Calculated properties

We ran r²SCAN on HSE06 geometries on Cl on O's site next to Ge on Al's site in α-Al2O3 [R-3c] (charge +1, spin 1/2, about C1 symmetry, nucleus: O with 3 Al at 1.83 to 1.97 Å and 1 Ge at 2.01 Å, 2.01 Å from the atom with the most spin) (remark: this charge is never the stable one) and found that its quadrupole coupling eQVzz/h of ¹⁷O is 2.47 MHz and its net spin on the atom (in its Voronoi cell) is 0.131 electrons.
When the N–Al complex (N_O–Al_Hf) in ferroelectric orthorhombic HfO2 (charge -1, spin 1/2, on the O site with 3 Hf at a mean 2.10 Å, about C1 symmetry, nucleus: O with 1 Al at 1.99 Å and 2 Hf at 2.01 to 2.12 Å, 2.63 Å from the atom with the most spin) is calculated with r²SCAN on HSE06 geometries (remark: the electron may be partly the host's own; the sign means little, as η is near 1), the quadrupole coupling eQVzz/h of ¹⁷O is 1.49 MHz.
When the Y–F complex (Y_Hf–F_O) in HfSiO4 [#141] (charge +1, spin 1/2, about Cs symmetry, nucleus: O with 1 Si at 1.60 Å and 2 Hf at 2.14 to 2.30 Å, 2.66 Å from the atom with the most spin, mean of 2 alike) is calculated with HSE06 (remark: the sign means little, as η is near 1), the quadrupole coupling eQVzz/h of ¹⁷O is -2.51 MHz and the field-gradient asymmetry η is 0.92.
We ran r²SCAN on HSE06 geometries on Ti on Zr's site next to Y on Zr's site in monoclinic ZrO2 [P21/c] (charge 0, spin 1/2, about C1 symmetry, nucleus: O with 3 Zr at 2.18 to 2.22 Å and 1 O at 2.33 Å, with the most spin) (remark: a lower, rearranged state exists) and found that its quadrupole coupling eQVzz/h of ¹⁷O is -10.3 MHz and its net spin on the atom (in its Voronoi cell) is 0.647 electrons.